Hf-Co-Ag compound HfCo₄Ag (F-43m), neutral Ag-on-Hf antisite (Ag(Hf)), 24-atom cell; PBEsol+DMFT; largest lasting moment of a d shell in the paramagnet 0.789 μB; largest instantaneous moment of a d shell 1.588 μB
Pt-Ni-Cu-Al compound PtNi₂CuAl₄ (P4mm); MACE-MPA-0 (machine-learned potential); volume 12.9 Å³/atom
ErSeO₃Cl(0 1 0) slab (Pnma), 3.5 Å film; HSE06; ionization energy 8.02 eV
Ca-Pd-Cd compound CaPdCd (Pnma), (0 1 0) facet, 8.6 Å film; HSE06 (remark: doubtful); density of states within about 0.2 eV of the Fermi level 0.409 states/eV per atom
Sr-Rh-Zn compound SrRhZn (P4/nmm); PET-OMAD-S (machine-learned potential); bulk modulus 36 GPa
InGa2TeSe2 (Cm), sheet, 1 layer; r2SCAN+D3(BJ) (remark: doubtful); electron affinity 3.79 eV
Ca-Pb compound CaPb (P4/mmm), (1 1 0) facet, 12.6 Å film; r2SCAN (remark: doubtful); density of states within about 0.2 eV of the Fermi level 0.594 states/eV per atom
antifluorite Mg₂Ge, Rh-for-Mg substitution (Rh(Mg)), 6.25% Rh; HSE06; calculated widest gap near the Fermi level 0.275 eV; calculated gap between filled and empty levels 0.000 eV; vs measured: undoped Mg2Ge (Fm-3m): band gap = 0.55 eV (polycrystal, thermal gap, extrapolated to 0 K)
Ga₂SeTe₂(0 1 0) slab (Cc), 14.0 Å film; PET-MAD-S 1.6 (machine-learned potential); surface energy 0.50 J/m2
La-Ni-Sn compound La₂Ni₂Sn (P2/m); r2SCAN; volume 22.8 Å³/atom
niobium copper silicide Nb₅Cu₄Si₄ (I4/m), Ag-for-Cu substitution (Ag(Cu)), 1 in 12; LDA (remark: doubtful: it includes the strain energy of another functional's geometry); substitution energy 0.91 eV
Pt₄S₃Se₅, neutral S vacancy (V(S)) (site 2 of 3) in a sheet, 36-atom cell; HISS; calculated widest gap near the Fermi level 1.073 eV; calculated gap between filled and empty levels 1.073 eV
Ca2Al3Si4 (P21), Mg substituting for Ca (site 1 of 2), 1 in 8; PBEsol; lattice constant a 5.615 Å; lattice constant b 7.909 Å; lattice constant c 7.883 Å; mean distance from the doped site to its 18 nearest neighbours 3.269 Å; change in volume per atom -0.493 %
CaAl2Se4, (100) film, about 7 Å thick (on the ordered crystal's own axes), with S for the outermost Se; HISS; electron affinity 2.73 eV
Mo-Rh-Co compound MoRhCo₂ (P3m1), (11-20) facet, 5.3 Å film; LDA; density of states within about 0.2 eV of the Fermi level 1.406 states/eV per atom; spin polarisation near the Fermi level -35.74 %; largest spin moment on one atom 1.880 μB
Hf₂S₃Te, As-for-Te substitution (As(Te)) in a sheet, 1 in 6; GAM (remark: doubtful); work function 5.42 eV
V4Rh (C2/m), (010) surface, 6.2 Å film; PBEsol; density of states within about 0.2 eV of the Fermi level 1.224 states/eV per atom
ScPd14Au (P4/mmm), neutral Pd vacancy (site 3 of 5), 32-atom cell; AM05; density of states within about 0.4 eV of the Fermi level 1.369 states/eV per atom
LiSrMgSiN3 (C2/m); PET-MAD-S 1.6 (machine-learned potential); bulk modulus 105 GPa
Zn4S3Te (R3m), (11-20) surface, 3.9 Å film; r2SCAN; ionization energy 6.13 eV
La4Ag3Sn (I4/mmm), (100) surface, 10.8 Å film; r2SCAN+SOC (remark: doubtful: it includes the strain energy of another functional's geometry); surface energy 0.79 J/m2
Sn₂SiSe₃S (Cm); HSE06; calculated band gap 1.24 eV
wolframite-type MoNiO₄(0 0 1) slab, 7.3 Å film; SevenNet-0 (machine-learned potential) (remark: not the ground state); surface energy 0.84 J/m2
SnCdAsSb (I2₁2₁2₁); PET-MAD-S 1.6 (machine-learned potential); bulk modulus 47 GPa
infinite-layer CuSrO₂ (P4/mmm), Ca-for-Sr substitution (Ca(Sr)), 1 in 8; AM05 (remark: doubtful: it includes the strain energy of another functional's geometry); substitution energy -0.10 eV
Y₂GeCl₂ (P-3m1), 2D sheet, 2 layers; HSE06+D3; calculated smallest direct gap 1.050 eV
Os-Al compound OsAl, (110)-oriented slab, about 11 Å thick, with Fe for the outermost Os; r2SCAN; work function 4.72 eV
ZrP₂O₆F₂ (P-3m1), 2D sheet, 1 layer; HSE06+D3; ionization energy 9.23 eV
Ca-Au-Al compound CaAuAl₂ (Cmcm), Pb-for-Al substitution (Pb(Al)), 1 in 16; HSE12; density of states within about 0.4 eV of the Fermi level 0.231 states/eV per atom
Fe-Co-Zn compound FeCoZn (I4mm), (1 1 0) facet, 10.1 Å film; HISS (remark: doubtful: the cells may be in different spin or electronic states, so their differences needn't come from the stated change); largest spin moment on one atom 3.288 μB
MnRhTe (F-43m), (110) surface, 4.3 Å film; HSEsol (remark: doubtful); work function 4.42 eV
TaOI₂, 2D sheet; PBEsol; calculated widest gap near the Fermi level 0.909 eV; calculated gap between filled and empty levels 0.909 eV